First-principles data

Within r²SCAN, barium iridium nickel arsenide (BaIrNiAs2) [I-4m2] is found to have an electronic DOS in a window of about ±0.2 eV centered on the Fermi energy of 0.864 states/eV per atom.